HSE predicts that the (Ga_Al–Si_Al) defect complex in wurtzite aluminium nitride (in its lowest form at each charge) (remark: its two charges lie on unlike sites or axes; not checked against measurements) has a (1+/1−) transition level above the valence band of 5.39 eV, a pressure coefficient of ε(+1/-1) − E_V of 24 meV/GPa and a d[E_C − ε(+1/-1)]/dP of 20 meV/GPa.

HSE06 on r2SCAN geometries gives an O atom (bonded to 3 In and 1 Zn; 3.35 Å from the defect) at an O vacancy (charge +2; the missing O was bonded to 2 In and 1 Zn; nearest metals In at 2.4 Å, Zn at 2.6 Å, In at 2.8 Å, In at 3.0 Å and In at 3.1 Å) in amorphous In-Zn oxide (In:Zn = 2:1) (remark: such values missed their lab check; a learned potential made the glass; the sign means little, as η is near 1) a nuclear quadrupole coupling constant C_Q of ¹⁷O of 3.61 MHz.

r²SCAN gives the (Ge_Ga–Zn_Ga) defect complex in β-gallium sesquioxide (charge 0, on the Ga site with 4 O at 1.84 to 1.87 Å, atom: Zn with 4 O at 1.90 to 1.97 Å, part of the defect) a ground-state Bader charge of Zn of 1.32 e.

GGA-PBEsol predicts that the band of the antisymmetric Si-C stretch of CH3 bonded to Si (mixed with the rock of CH3 bonded to Si; the lower in wavenumber of 2 such; one mode per cell) at the reacting site after the step SiMe3Cl → SiMe3* + Cl* on clean (100) face of silicon with p(2×2)-ordered buckled dimers (1.2 nm² cell) (remark: not checked against measurements; the product may have lower forms; rough, from few k-points) has an IR band intensity per simulation cell (sum over both field directions parallel to the surface) of 15 km/mol.

LAK on r2SCAN geometries predicts that an O atom (bonded to 1 In, 1 Ga and 1 Zn; to 2 In, 1 Ga and 1 Zn without the defect; 3.37 Å from the defect) at an O vacancy holding two H (charge 0; as two H on metals; the missing O was bonded to 4 In; nearest metals In at 2.1 Å, In at 2.2 Å, In at 2.4 Å, In at 2.6 Å and In at 3.8 Å) in amorphous In-Ga-Zn-O (In:Ga:Zn = 3:1:1) (remark: such values missed their lab check; a learned potential made the glass; the structure isn't a minimum in HSE06) has a nuclear quadrupole coupling constant C_Q of ¹⁷O of 4.23 MHz.

r2SCAN on r2SCAN+rVV10 geometries gives a C atom (in a molecule with no bond to the surface; bonded to 2 H, C and Ga; one of 3 alike) of intact adsorbed GaEt3 on adsorbate-free Rh(111) (coverage 1.01 per nm²) (remark: at best metastable, as a reacted form is lower) a Bader charge on C in the ground state of -0.44 e and a full span of initial-state C 1s XPS shifts within the set of like atoms (highest − lowest) of 0.19 eV.

r²SCAN gives the (Ca_Al–N_O) defect complex in sapphire (aluminum(III) oxide) (in its lowest form at each charge) (remark: not checked against measurements) a relaxation volume in charge state 0 of 14.6 Å^3, a slope of the defect formation energy versus biaxial strain in the (001) plane (tensile positive) for charge state 0 of -360 meV/%, a strain derivative of the defect formation energy for uniaxial stress along [100] (tensile strain positive), charge state 0, minimum over defect orientations of -202 meV/% and a rate of change of the formation energy with uniaxial-stress tensile strain along [100], q = 0, highest value over orientations of -80 meV/%.

r2SCAN+rVV10 on rescaled r2SCAN geometries gives the point defect I_i in platinum (space group Fm-3m, #225) (another low site, I next to 6 Pt, 1.97 Å from the nearest ideal Pt site) (remark: not checked against measurements; run without spin, though r2SCAN would give the crystal moments; the small cell strains the interstitial, raising its energy) an energy relative to r2SCAN's most stable site (I next to 9 Pt, host Pt displaced off the lattice sites), without zero-point energy of -0.01 eV.

r²SCAN gives an O atom (bonded to 3 Ga; 2.84 Å from the defect) at an O vacancy (charge 0; the missing O was bonded to 1 In and 2 Ga; nearest metals In at 1.3 Å, Ga at 1.6 Å, In at 3.5 Å, Ga at 3.5 Å and Ga at 3.5 Å) in a-InGaO (In:Ga = 1:1) (remark: such values missed their lab check; a learned potential made the glass; includes a lasting rearrangement of the glass) a nuclear quadrupole coupling constant C_Q of ¹⁷O of 5.75 MHz and a quadrupole asymmetry parameter η of 0.27.

HSE06 at r2SCAN's lattice gives the (Si_Hf–V_Hf) defect complex in ferroelectric orthorhombic hafnium(IV) oxide (charge -4, C1 symmetry, local vibrational mode: the 3rd highest of 3, mostly of atoms other than the defect's Si) (remark: its lab check passed, but had no case like this; may lie within the host's longitudinal optical band) a vibrational frequency in the harmonic approximation of 842 cm-1.

RPBE on r2SCAN+rVV10 geometries gives a ferroelectric o-phase (Pca21) HfO2 (001) layer between two grounded W (110) contacts (8 cation planes thick, bcc W strained to fit the film, abrupt single-domain model, polarization counted from cubic fluorite, with 1 O added for each outermost cation at its top interface) (remark: not checked against measurements) a Δ[(φ_n,top + φ_n,bottom)/2] between polarization states (up − down) of -0.40 eV and an energy difference between the two polarisation directions (upward minus downward) of 0.16 J/m^2.

harmonic transition-state theory on RPBE//rev-vdW-DF2 gives the reaction Hf(MeCp)(NH3)* → Hf(MeCp)(NH2)* + H* on Hf/N-terminated HfN(100) (remark: the barrier may be too low, as DFT didn't follow the whole path) a base-10 logarithm of the forward reaction rate constant in s⁻¹ at 200 °C of 8.8, a base-10 logarithm of the forward reaction rate constant in s⁻¹ at 300 °C of 9.3, a base-10 logarithm of the forward reaction rate constant in s⁻¹ at 400 °C of 9.7 and a 300 °C reverse rate constant per site at unit coverages, log10(k/s⁻¹) of -8.2.

optB86b-vdW gives a parallel bilayer of CdI2-type ZnCl2 on HfS2 midway between AbC AbC and AbC BcA stacking (sites lettered from the bottom, anions in capitals, strained to a common lattice) (remark: not checked against measurements) a ΔE relative to AbC AbC stacking of 16.00 meV per unit cell, a van der Waals gap (distance between facing atomic planes) of 3.147 angstrom and an electrostatic potential of the top vacuum region relative to the bottom one of 72.8 mV.

BEEF-vdW on rescaled rev-vdW-DF2 geometries gives In_Mo in MoSi2(10-11) (hexagonal, Si termination, site depth 2.4 Å) (remark: the same calculation in rev-vdW-DF2 missed its lab check on pure metals; metastable, as a structure with a displaced host atom lies over 1 eV lower) a substitution energy E_sub with InH3 gas minus 3/2 H2 as the In reservoir and solid Mo as the Mo reservoir of 2.23 eV and a segregation energy ΔE_seg referenced to a like site 4.6 Å beneath the surface (negative values favour this site) of -0.59 eV.

HSE06 on r2SCAN geometries gives an O atom (bonded to 3 Ga; 3.32 Å from the defect) at interstitial H (charge +1; as a hydroxyl; nearest metals Ga at 2.5 Å, Ga at 2.6 Å, Ga at 2.8 Å, Ga at 2.9 Å and In at 3.1 Å) in a-InGaO (In:Ga = 1:2) (remark: such values missed their lab check; a learned potential made the glass; includes a lasting rearrangement of the glass) a nuclear quadrupole coupling constant C_Q of ¹⁷O of 6.32 MHz.

r2SCAN+rVV10 gives a C atom (in C7H14HfN3; bonded to H, 2 C and Hf; one of 5 alike) of the adsorbed product of the step O-Hf(C5H5)(NMe2)2* + N2H4 → O-Hf(C5H5)(NMe2)(NHNH2)* + HNMe2 (earlier: HfCp(NMe2)3 binds at O-H and loses NMe2 as HNMe2) on (101) surface of α-cristobalite SiO2 with a single-silanol density of 4.9 nm⁻² (coverage 0.61 per nm²) (remark: the product may have lower forms) a d(C–H) of 1.08 angstrom, a shortest C–C bond length of 1.41 angstrom, a max. C-C bond distance of 1.42 angstrom, a d(C–Hf) of 2.53 angstrom and a height above the topmost non-hydrogen atom of the adsorbate-free surface of 2.1 angstrom.